DFT results

[r²SCAN] ordered Al0.25In0.75P in #215, point defect Si_Al, on 1 of 4 sublattice sites: lattice constant a = 5.792 Å, mean distance from the doped site to its 4 nearest neighbours = 2.312 Å, change in volume per atom = -0.076 %
[PET-OMAD-S (machine-learned potential)] MoSi7C8 in #160: bulk modulus = 214 GPa
[r²SCAN] PtPdTe4(010) surface in #14, film thickness 6.8 Å (remark: doubtful: this method may have relaxed the cell to another structure than the given one): electron affinity = 4.76 eV
[GGA-PBE] WC-type niobium nitride(11-20) surface, film thickness 7.4 Å: surface energy = 2.85 J/m2
[LDA] ordered Cs0.5Li1.5S in #164: mean electron effective mass = 0.40 m_e
[MACE-MPA-0 (machine-learned potential)] TaNb4VN6 in #174: volume = 11.2 Å³/atom
[HSE06@PBE] Al3PAs2(100) surface in #119, film thickness 7.9 Å: calculated band gap = 1.89 eV
[rev-vdW-DF2] ilmenite lithium niobate(10-11) surface, film thickness 17.3 Å: electron affinity = 4.03 eV; vs measured: LiNbO3 (R3c): electron affinity 1.5 eV
[r²SCAN] OsSb2 in Pnnm, (100) surface, 14.9 Å film: surface energy = 2.00 J/m2
[GGA-PBE] TaC, (110) film, about 9 Å thick, with V for the outermost Ta: density of states within about 0.2 eV of the Fermi level = 0.427 states/eV per atom
[PBE+D3(BJ)] SnReS3Se in P3m1, W substituting for Sn, 1 in 4: density of states within about 0.4 eV of the Fermi level = 0.460 states/eV per atom
[PBE0@PBE] Sn5ZnO6 in Pmm2, sheet, 1 layer: calculated smallest direct gap = 4.220 eV
[LDA] GeSi3C3Sn in #156, point defect V_C⁰ (site 1 of 3), relative to the pure elements, supercell of 32 atoms: formation energy = 2.60 eV
[r2SCAN+rVV10] HfSnSe4 in #5: mean electron effective mass = 0.57 m_e
[GGA-PBEsol] Al3InGa2P3As3 in #8: formation energy = -0.39 eV/atom
[GGA-PBEsol] Ga2AlPAs2(010) surface in #44, film thickness 6.0 Å: electron affinity = 4.95 eV